DFT results

[r2SCAN+SOC] Ag2CdSiS3Te (Cm): mean electron effective mass = 0.18 electron masses